Within r2SCAN ΔSCF on r2SCAN+rVV10 geometries, a surface Hf atom (bonded to 3 O and 4 F, and to N of the adsorbate; 2.0 Å below the adsorbate-free surface's top heavy atom) beside intact adsorbed HNMe2 on fluorinated monoclinic HfO$_{2}$($\bar{1}$11) with a surface F density of 18.3 × 10¹⁴ cm⁻² (adsorbed at an areal density of 0.76/nm²) (remark: its lab check passed, but had no case like this; the surface is metastable, as it has a lower form; a bond of the surface opens; less sure for a transition metal in a compound) is found to have a Hf 4f7/2 core-level shift with respect to the substrate line of 0.97 eV, an initial-state part of BE(Hf 4f7/2) − BE(substrate Hf 4f7/2) of 0.81 eV and a Hf 4f7/2 final-state shift vs. the substrate line of 0.16 eV.